BaPdAgZn, (11-20) film, about 9 Å thick, with Au for the outermost Ag by DFT-HSE06 → computed band gap E<sub>g</sub> 0.0 eV